C15H9Cl2NO3 (P-1) by r2SCAN+rVV10 shifted to the HSE06 gap => Abbe number 7.0
C6H12N4OS (P-1) by r2SCAN+rVV10 shifted to the HSE06 gap => Abbe number 12